DFT-r2SCAN predicts that ordered Cs<sub>0.5</sub>Rb<sub>0.5</sub>F<sub>2</sub> (P4/mmm) has a ρ<sub>calc</sub> of 4.075 g/cm^3 and an average nearest-neighbor distance ⟨d<sub>NN</sub>⟩ of 2.218 Å.

DFT-PBEsol predicts that Hg<sub>3</sub>PbTe<sub>4</sub> (I-42m) has a ρ<sub>calc</sub> of 7.326 g/cm^3, an average nearest-neighbor distance ⟨d<sub>NN</sub>⟩ of 2.863 Å, a unit-cell edge length a of 6.698 Å, a unit-cell edge length c of 13.33 Å and a ⟨d<sub>NN</sub>⟩ (Pb site, 4-fold coordination) of 3.100 Å.

rVV10 gives MnMoO4 (C2/c) (remark: not the ground state) a ρ<sub>calc</sub> of 4.910 g/cm^3, an average nearest-neighbor distance ⟨d<sub>NN</sub>⟩ of 1.865 Å, a unit-cell edge length a of 6.575 Å, a unit-cell parameter b of 11.97 Å, a unit-cell edge length c of 4.886 Å and a lattice angle β of the conventional cell of 130.9 deg. Experimentally, MnMoO4 (α, C2/m) has a density of 4.05 g/cm³ (297 K, pycnometry).

r2SCAN+D3(BJ) gives MnI<sub>2</sub> (C2/m) a ρ<sub>calc</sub> of 5.096 g/cm^3, an average nearest-neighbor distance ⟨d<sub>NN</sub>⟩ of 2.895 Å, a unit-cell edge length a of 7.147 Å, a unit-cell parameter b of 4.116 Å, a unit-cell edge length c of 6.841 Å and a lattice angle β of the conventional cell of 90.14 deg. Experimentally, MnI2 (CdI2 type, P-3m1) has a density of 5.04 g/cm³ (from neutron lattice constants).

DFT-r2SCAN gives SnTi<sub>5</sub>Si<sub>2</sub> (I4/mcm) a ρ<sub>calc</sub> of 5.180 g/cm^3, an average nearest-neighbor distance ⟨d<sub>NN</sub>⟩ of 2.592 Å, a unit-cell edge length a of 6.668 Å, a unit-cell edge length c of 11.95 Å and a ⟨d<sub>NN</sub>⟩ (Sn site, 10-fold coordination) of 2.843 Å.

DFT-PBEsol predicts that Ga<sub>9</sub>Mn<sub>3</sub>Y (C2/m) (remark: doubtful: the run may have ended in a false, metastable or unconverged electronic or spin state) has a ρ<sub>calc</sub> of 7.490 g/cm^3, a unit-cell edge length a of 5.086 Å and a unit-cell edge length c of 6.620 Å.

DFT-HSE06 predicts that Cs2Ba2PAs (P4mm) has a ρ<sub>calc</sub> of 4.013 g/cm^3, an average nearest-neighbor distance ⟨d<sub>NN</sub>⟩ of 3.324 Å, a unit-cell edge length a of 5.688 Å, a unit-cell edge length c of 8.266 Å and a ⟨d<sub>NN</sub>⟩ (Ba site, 4-fold coordination) of 3.248 Å.

DFT-r2SCAN predicts that PtRu<sub>2</sub>Ti<sub>3</sub> (P4/mmm) has a ρ<sub>calc</sub> of 10.06 g/cm^3, an average nearest-neighbor distance ⟨d<sub>NN</sub>⟩ of 2.666 Å, a unit-cell edge length a of 3.129 Å, a unit-cell edge length c of 9.115 Å and a ⟨d<sub>NN</sub>⟩ (Ti site, 14-fold coordination) of 2.862 Å.

DFT-r2SCAN predicts that MgPbSn2Te4 (No. 65) has a ρ<sub>calc</sub> of 6.468 g/cm^3 and an average nearest-neighbor distance ⟨d<sub>NN</sub>⟩ of 3.096 Å.

DFT-PBEsol predicts that WLiAgO<sub>4</sub> (C2) (C2 order) has a ρ<sub>calc</sub> of 6.180 g/cm^3, an average nearest-neighbor distance ⟨d<sub>NN</sub>⟩ of 1.866 Å, a unit-cell edge length a of 8.027 Å, a unit-cell parameter b of 7.775 Å, a unit-cell edge length c of 9.955 Å and a lattice angle β of the conventional cell of 109.8 deg.

DFT-r2SCAN gives HgGe<sub>2</sub>SnSe<sub>4</sub> (Cmmm) a ρ<sub>calc</sub> of 6.782 g/cm^3, an average nearest-neighbor distance ⟨d<sub>NN</sub>⟩ of 2.872 Å, a unit-cell edge length a of 8.095 Å, a unit-cell parameter b of 11.56 Å, a unit-cell edge length c of 4.082 Å and a ⟨d<sub>NN</sub>⟩ (Se site, 6-fold coordination) of 2.880 Å.

DFT-r2SCAN predicts that Bi<sub>2</sub>CuLiSe<sub>4</sub> (P2/m) has a ρ<sub>calc</sub> of 7.203 g/cm^3, an average nearest-neighbor distance ⟨d<sub>NN</sub>⟩ of 2.791 Å, a unit-cell edge length a of 6.874 Å, a unit-cell parameter b of 4.068 Å, a unit-cell edge length c of 7.067 Å and a lattice angle β of the conventional cell of 110.2 deg.

DFT-r2SCAN predicts that SiZr<sub>2</sub>N (Immm) has a ρ<sub>calc</sub> of 5.938 g/cm^3, an average nearest-neighbor distance ⟨d<sub>NN</sub>⟩ of 2.071 Å, a unit-cell edge length a of 3.342 Å, a unit-cell parameter b of 3.706 Å, a unit-cell edge length c of 10.14 Å and a ⟨d<sub>NN</sub>⟩ (Si site, 2-fold coordination) of 1.853 Å.

DFT-r2SCAN gives SnCd<sub>2</sub>Sr<sub>3</sub>Ge (C2/c) a ρ<sub>calc</sub> of 5.014 g/cm^3, an average nearest-neighbor distance ⟨d<sub>NN</sub>⟩ of 3.012 Å, a unit-cell edge length a of 6.743 Å, a unit-cell parameter b of 19.79 Å, a unit-cell edge length c of 6.748 Å and a lattice angle β of the conventional cell of 92.32 deg.

DFT-r2SCAN predicts that ordered Rb<sub>0.25</sub>Li<sub>0.75</sub>GaH (Pm) has a ρ<sub>calc</sub> of 2.943 g/cm^3, a unit-cell edge length a of 6.959 Å, a unit-cell parameter b of 4.334 Å, a unit-cell edge length c of 7.353 Å, a lattice angle β of the conventional cell of 98.09 deg and a mean first-shell distance at the Li site of 2.694 Å.

DFT-PBEsol predicts that CuYO<sub>3</sub> (R-3c) has a ρ<sub>calc</sub> of 6.346 g/cm^3, an average nearest-neighbor distance ⟨d<sub>NN</sub>⟩ of 1.993 Å, a unit-cell edge length a of 5.415 Å, a unit-cell edge length c of 12.40 Å and a ⟨d<sub>NN</sub>⟩ (Y site, 3-fold coordination) of 2.232 Å.

DFT-PBEsol gives DyZnAl (P-62m) a ρ<sub>calc</sub> of 7.160 g/cm^3, an average nearest-neighbor distance ⟨d<sub>NN</sub>⟩ of 2.773 Å, a unit-cell edge length a of 6.998 Å, a unit-cell edge length c of 4.181 Å and a ⟨d<sub>NN</sub>⟩ (Dy site, 15-fold coordination) of 3.256 Å.

DFT-PBEsol gives Au<sub>5</sub>AgCo (R3m) a ρ<sub>calc</sub> of 16.91 g/cm^3, an average nearest-neighbor distance ⟨d<sub>NN</sub>⟩ of 2.757 Å, a unit-cell edge length a of 2.846 Å, a unit-cell edge length c of 48.34 Å and a ⟨d<sub>NN</sub>⟩ (Au site, 12-fold coordination) of 2.853 Å.

DFT-r2SCAN predicts that SnFe<sub>3</sub> (Pm-3n) has a ρ<sub>calc</sub> of 8.413 g/cm^3, an average nearest-neighbor distance ⟨d<sub>NN</sub>⟩ of 2.489 Å, a unit-cell edge length a of 4.835 Å and a ⟨d<sub>NN</sub>⟩ (Sn site, 12-fold coordination) of 2.703 Å.

DFT-r2SCAN gives ordered Cd<sub>0.125</sub>Hg<sub>0.375</sub>Zn<sub>0.5</sub>Te (P3m1) a ρ<sub>calc</sub> of 6.492 g/cm^3, an average nearest-neighbor distance ⟨d<sub>NN</sub>⟩ of 2.713 Å, a unit-cell edge length a of 4.476 Å, a unit-cell edge length c of 29.44 Å and a ⟨d<sub>NN</sub>⟩ (Te site, 4-fold coordination) of 2.750 Å.

rev-vdW-DF2 predicts that Bi<sub>2</sub>S<sub>2</sub>Se (R3m) has a ρ<sub>calc</sub> of 6.911 g/cm^3, an average nearest-neighbor distance ⟨d<sub>NN</sub>⟩ of 2.842 Å, a unit-cell edge length a of 4.076 Å, a unit-cell edge length c of 28.11 Å and a ⟨d<sub>NN</sub>⟩ (Bi site, 6-fold coordination) of 2.898 Å.

DFT-r2SCAN predicts that Mn<sub>2</sub>ScBa<sub>3</sub>O<sub>9</sub> (P-3m1) (remark: not the ground state) has a ρ<sub>calc</sub> of 6.170 g/cm^3, an average nearest-neighbor distance ⟨d<sub>NN</sub>⟩ of 2.100 Å, a unit-cell edge length a of 5.645 Å, a unit-cell edge length c of 6.933 Å and a ⟨d<sub>NN</sub>⟩ (Mn site, 6-fold coordination) of 1.940 Å.

DFT-r2SCAN gives GaAuO<sub>2</sub> (P6<sub>3</sub>/mmc) a ρ<sub>calc</sub> of 10.26 g/cm^3, an average nearest-neighbor distance ⟨d<sub>NN</sub>⟩ of 2.023 Å, a unit-cell edge length a of 3.009 Å, a unit-cell edge length c of 12.33 Å and a ⟨d<sub>NN</sub>⟩ (Au site, 2-fold coordination) of 2.092 Å.

DFT-PBEsol gives Pt<sub>2</sub>CoW (I4/mmm) (spins alternating (101) planes) a ρ<sub>calc</sub> of 18.99 g/cm^3 and an average nearest-neighbor distance ⟨d<sub>NN</sub>⟩ of 2.663 Å.

DFT-r2SCAN gives CuCd<sub>5</sub> (Pmmm) a ρ<sub>calc</sub> of 8.727 g/cm^3, an average nearest-neighbor distance ⟨d<sub>NN</sub>⟩ of 2.875 Å, a unit-cell edge length a of 2.992 Å, a unit-cell parameter b of 3.406 Å, a unit-cell edge length c of 11.68 Å and a closest interatomic contact involving copper of 2.758 Å.

r2SCAN+D3(BJ) gives ordered Hf<sub>0.75</sub>Ti<sub>0.25</sub>O<sub>2</sub> (Pm-3m) a ρ<sub>calc</sub> of 9.616 g/cm^3, an average nearest-neighbor distance ⟨d<sub>NN</sub>⟩ of 2.134 Å, a unit-cell edge length a of 4.971 Å and a ⟨d<sub>NN</sub>⟩ (O site, 3-fold coordination) of 2.149 Å.

r2SCAN+D3(BJ) gives Ga2Te2ClBr (P-1) (P-1 order with 100% unlike pairs) a ρ<sub>calc</sub> of 4.412 g/cm^3 and an average nearest-neighbor distance ⟨d<sub>NN</sub>⟩ of 2.370 Å.

DFT-r2SCAN predicts that Ba2TiNbO6 (P4/mmm) has a ρ<sub>calc</sub> of 6.381 g/cm^3, an average nearest-neighbor distance ⟨d<sub>NN</sub>⟩ of 2.182 Å, a unit-cell edge length a of 4.054 Å, a unit-cell edge length c of 8.097 Å and a ⟨d<sub>NN</sub>⟩ (Nb site, 6-fold coordination) of 2.026 Å.

DFT-r2SCAN gives SnHgCuAgSe<sub>4</sub> (Aem2) a ρ<sub>calc</sub> of 6.284 g/cm^3, an average nearest-neighbor distance ⟨d<sub>NN</sub>⟩ of 2.507 Å, a unit-cell edge length a of 8.318 Å, a unit-cell parameter b of 8.322 Å and a unit-cell edge length c of 12.32 Å.

DFT-r2SCAN gives FeHf<sub>2</sub>Si (Amm2) (remark: doubtful: the cells may be in different spin or electronic states, so their differences needn't come from the stated change) a ρ<sub>calc</sub> of 11.05 g/cm^3.

DFT-r2SCAN gives Ba4ZnCuF12 (C2/m) a ρ<sub>calc</sub> of 5.573 g/cm^3, an average nearest-neighbor distance ⟨d<sub>NN</sub>⟩ of 2.250 Å, a unit-cell edge length a of 5.823 Å, a unit-cell parameter b of 15.93 Å, a unit-cell edge length c of 5.823 Å and a lattice angle β of the conventional cell of 90.02 deg.

HSE06+D3 predicts that C<sub>9</sub>H<sub>7</sub>N<sub>3</sub>OTe (P-1) has a ρ<sub>calc</sub> of 2.098 g/cm^3, an average nearest-neighbor distance ⟨d<sub>NN</sub>⟩ of 1.194 Å, a unit-cell edge length a of 6.629 Å, a unit-cell parameter b of 8.941 Å, a unit-cell edge length c of 9.092 Å and a ⟨d<sub>NN</sub>⟩ (Te site, 2-fold coordination) of 2.104 Å.